Simulation summary

We ran r2SCAN meta-GGA on La6NiPt2 in P21/c and found that its g(E$_{F}$) is 0.92 per eV per atom.